First-principles data

amorphous InGaZnO4 quenched at 3 K/ps, O atom (bonded to 3 In and 1 Zn at 2.13 to 2.20 Å), defect-free quenched configuration #5 by r²SCAN with semicore states (remark: such values missed their lab check; a learned potential made the glass) -> quadrupole coupling C_Q of ¹⁷O -2.77 MHz